First-principles data

According to r2SCAN+rVV10, amorphous Nb25Ge13Al5Te57 oxide (remark: a learned potential made the glass) has a mass per unit volume of 4.996 g/cc, an E of 54.9 GPa, an average coordination number of the cations of 4.49, an avg. bond length of 1.926 Å and a formation energy of -1.75 eV atom⁻¹.
At the r2SCAN+rVV10 level, non-crystalline Zr0.54Hf0.27Ti0.19O2 (remark: a learned potential made the glass) shows a mass per unit volume of 6.278 g/cc, an E of 142 GPa, an average coordination number of the cations of 6.29, an avg. bond length of 2.093 Å and a formation energy of -3.61 eV atom⁻¹.
According to r2SCAN+rVV10, non-crystalline HfZrSiOxNy (Hf:Zr:Si = 78:12:10, O:N = 79:21) (remark: a learned potential made the glass) has a mass per unit volume of 8.601 g/cc, an E of 151 GPa, an average coordination number of the cations of 5.98, an avg. bond length of 2.096 Å and a formation energy of -3.18 eV atom⁻¹.
At the r2SCAN+rVV10 level, non-crystalline SiMgOxNy (Si:Mg = 91:9, O:N = 73:27) (remark: a learned potential made the glass) shows a mass per unit volume of 2.673 g/cc, an E of 129 GPa, an average coordination number of the cations of 4.04, an avg. bond length of 1.704 Å and a formation energy of -2.37 eV atom⁻¹.
At the a learned potential level, amorphous Si39Al30Mg19Ta12 oxynitride with 20% N shows a density (d) of 3.564 g/cc, a total atom concentration of 78.83 atoms/nm³ and an average coordination number of the cations of 4.386.
At the r2SCAN+rVV10 level, non-crystalline Ag13S27Te60 (remark: a learned potential made the glass) shows a mass per unit volume of 5.542 g/cc, an E of 24.8 GPa, a mean coordination of 2.99, an avg. bond length of 2.724 Å and a formation energy of 0.0961 eV atom⁻¹.
At the r2SCAN level, a-Co83P17 (remark: a learned potential made the glass) shows a mass per unit volume of 8.268 g/cc, a mean coordination of 12.2, an avg. bond length of 2.478 Å and a formation energy of -0.0670 eV atom⁻¹.
At the r2SCAN level, a-Ni82Si18 (remark: a learned potential made the glass) shows a mass per unit volume of 8.216 g/cc, a mean coordination of 12.2, an avg. bond length of 2.463 Å and a formation energy of -0.188 eV atom⁻¹.
At the r2SCAN+rVV10 level, amorphous In5Se95 (remark: a learned potential made the glass) shows a mass per unit volume of 4.350 g/cc, an E of 12.7 GPa, a mean coordination of 2.17, an avg. bond length of 2.417 Å and a formation energy of 0.0223 eV atom⁻¹.
According to r2SCAN, a-B30Co65Fe5 (remark: a learned potential made the glass) has a mass per unit volume of 8.024 g/cc, a mean coordination of 12.0, an avg. bond length of 2.353 Å and a formation energy of -0.0186 eV atom⁻¹.
At the r2SCAN+rVV10 level, non-crystalline As30S24Se20Te26 (remark: a learned potential made the glass) shows a mass per unit volume of 4.399 g/cc, an E of 16.6 GPa, a mean coordination of 2.33, an avg. bond length of 2.461 Å and a formation energy of 0.00945 eV atom⁻¹.
At the r2SCAN+rVV10 level, non-crystalline Ge38In5Se57 (remark: a learned potential made the glass) shows a mass per unit volume of 4.761 g/cc, an E of 24.7 GPa, a mean coordination of 2.96, an avg. bond length of 2.491 Å and a formation energy of -0.213 eV atom⁻¹.
According to r2SCAN+rVV10, non-crystalline S8Sb34Te58 (remark: a learned potential made the glass) has a mass per unit volume of 5.663 g/cc, an E of 20.2 GPa, a mean coordination of 2.61, an avg. bond length of 2.842 Å and a formation energy of -0.0108 eV atom⁻¹.
According to r2SCAN+rVV10, non-crystalline Ta0.58Si0.25Hf0.17O2.29 (remark: a learned potential made the glass) has a mass per unit volume of 6.213 g/cc, an E of 78.1 GPa, an average coordination number of the cations of 5.20, an avg. bond length of 1.905 Å and a formation energy of -3.09 eV atom⁻¹.
According to r2SCAN+rVV10, non-crystalline Si0.73B0.16Li0.11O1.755 (remark: a learned potential made the glass) has a mass per unit volume of 2.226 g/cc, an E of 61.5 GPa, an average coordination number of the cations of 3.82, an avg. bond length of 1.629 Å and a formation energy of -2.88 eV atom⁻¹.
At the a learned potential level, non-crystalline Si0.57Sc0.29Mg0.14O1.715 shows a density (d) of 2.759 g/cc, a total atom concentration of 75.32 atoms/nm³ and an average coordination number of the cations of 4.611.